NbPbO<sub>3</sub>(112) surface (Imma) by r²SCAN => surface energy σ 0.59 J/m^2